revTPSS predicts that 211 MAX phase AlCV2 (+3% axial strain in the [0001] direction) has a mean density of states in a window of roughly ±0.2 eV centred on EF of 0.563 states/eV per atom.

LDA gives CuLaZn in Imm2 a mean density of states in a window of roughly ±0.2 eV centred on EF of 0.770 states/eV per atom.